| compound | space group | system | method | remark | result |
|---|---|---|---|---|---|
| Fe2CoNi | Pmmm | (110) surface, 8.2 Å film | GGA-PBE | - | γ_surf 2.12 J/m² |
| lithium iodide | - | slab cut parallel to the (110) plane, around 11 angstroms thick, outermost iodine swapped out for bromine | PBE+D3(BJ)+SOC | - | VBM depth below vacuum 4.87 eV |
| HfGe2SiO8 | Pm | - | r²SCAN | - | V/N 9.7 Å^3/atom |
| cadmium germanium diarsenide | - | slab cut parallel to the (110) plane, thickness ≈ 8 Å, indices referred to the ordered cell | GGA-PBEsol | - | VBM depth below vacuum 4.98 eV |
| NiS | Fm-3m | - | GGA-PBE | - | electronic DOS in a window of about ±0.2 eV centered on the Fermi energy 0.649 states/eV per atom; mean magnitude of the group velocity on the Fermi surface 6.956 10⁵ m/s |
| YScN2 | C2/m | - | GGA-PBEsol | - | VRH shear modulus G 139.6 GPa; Young's modulus (Voigt–Reuss–Hill average) 334.9 GPa |
| Fe3Co2Ni7 | Pmm2 | Pt substituting for Ni (site 4 of 7), 7.14% Pt | GGA-PBEsol | - | electronic DOS in a window of about ±0.4 eV centered on the Fermi energy 0.844 states/eV per atom; spin polarisation of the electronic states near the Fermi level -47.83 %; total magnetization of the cell 30.87 μB; maximum site-projected spin moment 2.825 μB |
| ordered Ge0.8Si0.2 | Imm2, no. 44 | neutral germanium interstitial, 30-atom supercell | HSE | doubtful: the step to a band edge, which was taken from another method's bands, may not hold here | calculated energy of the lowest unoccupied state relative to the highest occupied state 0.081 eV |
| W2CoB2 | Immm, no. 71 | - | MACE-MPA-0 (machine-learned potential) | - | heat of formation -0.48 eV per atom |
| PdNiSi2 | P21/m, no. 11 | - | SevenNet-0 (machine-learned potential) | - | V/N 13.7 Å^3/atom |
| ordered AlP0.75As0.25 | R3m, no. 160 | selenium dopant on a phosphorus site (site 2 of 3), substitution level 1/12 | MACE-MPA-0 (machine-learned potential) | - | ΔE_sub 0.08 eV |
| caesium superoxide | I4/mmm, no. 139 | neutral carbon at an interstitial site, biaxially strained by -2% in the (001) plane, supercell of 24 atoms, cesium-rich | DFT-LDA | doubtful: it includes the strain energy of another functional's geometry | energy of formation -4.63 eV |
| TiTaSi2 | Immm | - | GGA-PBE | - | a 3.577 angstrom; b-axis lattice constant 4.551 angstrom; length of lattice vector c 7.526 angstrom; density ρ 7.724 g cm⁻³; average nearest-neighbor distance ⟨dNN⟩ 2.583 angstrom; minimum interatomic distance 2.570 angstrom |
| rock-salt niobium(IV) carbide | Fm-3m, no. 225 | tantalum dopant on a niobium site, substitution level 1/16 | PET-OMat-S (machine-learned potential) | - | ΔE_sub -0.29 eV |
| Mg2Hg | Pnma | Pb substituting for Hg, 1 in 8 | r²SCAN+rVV10 | doubtful: it includes the strain energy of another functional's geometry | ΔE_sub 0.71 eV |
| CoCuSi2 | Pmn21, no. 31 | - | GGA-PBEsol | - | heat of formation -0.30 eV per atom |